With DFT (PBEsol), we obtain for Ni3PtSi4 (Pm) a bulk modulus of 188 GPa.
With HSEsol, we obtain for TaRh2Al (I4/mmm) a calculated band gap of 0.00 eV.
With DFT (PBEsol), we obtain for the Ta3Mo2Rh(110) surface (P4/mmm) (9.1 Å film) a density of states within about 0.2 eV of the Fermi level of 0.825 states/eV per atom.
With DFT (PBEsol), we obtain for P replacing vanadium in neodymium vanadate (NdVO4) (I41/amd) (1 in 6) a spin polarisation near the Fermi level of 99.99 %, a net spin moment of the cell of 18 μB and a largest spin moment on one atom of 2.884 μB.